Computed values

## K₂TeS₂ (No. 36)
a fit to the RPA's screening (on r2SCAN's bands) results
inverse range of the screening: 1.16 Å⁻¹

## Ta₇YO₁₉ (No. 188)
a fit to the RPA's screening (on r2SCAN's bands) results
inverse range of the screening: 1.35 Å⁻¹